| Formula | System | Method | Remark | ZPE-uncorrected overall barrier [eV] |
|---|---|---|---|---|
| outward nitrogen transport at the (110)-oriented molybdenum surface | nitrogen overlayer of 5.3 atoms/nm² (3 per cell), most loosely bound atom migrating from its most stable interstitial site in the top 2.15 Å to its most stable adsorption site, others left adsorbed | r2SCAN+rVV10 on rescaled rev-vdW-DF2 geometries | not checked against measurements | 0.86 |
| outdiffusion of boron at the Al3Ta(110) surface with Al termination | absorbed B (up to 2.15 Å deep) to adsorbed, each in its lowest-energy site, 1.4 atoms/nm² | r2SCAN+rVV10 on rescaled rev-vdW-DF2 geometries | not checked against measurements; a lower route may have been missed; the saddle leads to a state with a displaced host atom | 1.32 |